Computed values

formula & case & method & remark & nuclear quadrupole coupling constant C_Q of ¹⁷O [MHz] \\
\hline
InGaZnO$_{4}$ in a low-density amorphous state at 5.53 g/cm³ & O atom (bonded to 2 Ga and 1 Zn; 2.98 Å from the defect) at interstitial H (charge -1; as a hydroxyl; nearest metals Zn at 2.4 Å, Zn at 2.5 Å, Zn at 2.6 Å, In at 3.3 Å and Ga at 3.4 Å) & HSE06 on r2SCAN geometries & such values missed their lab check; a learned potential made the glass; it may ionize in a larger cell; metals trap two of the electrons, and in HSE06 such forms are almost never as stable as charge +1; includes a lasting rearrangement of the glass & 4.80 \\